Computed values

r2SCAN+rVV10//rev-vdW-DF2 run on Co(iPr-amd)2 adsorbed on Si-terminated CoSi2(111) precovered with 6.1 Co per nm², 1.49 nm² cell, iPr-amd: N,N'-diisopropylacetamidinate (remark: the same calculation in rev-vdW-DF2 missed its lab check on clean surfaces; the program warned about an electronic state; may be bound too weakly, as this method favours another spin) finished: adsorption energy (negative if bound) = -3.23 eV
rev-vdW-DF2 run on single magnesium atom substituted into the molybdenum lattice 2.5 Å beneath the (111) face finished: height of Mg above the clean surface's top atoms = -2.50 Å, displacement of Mg from the lattice site = 0.05 Å, distance from Mg to the nearest Mo = 2.66 Å, Bader charge of Mg = 1.47 e, largest displacement of a host atom = 0.16 Å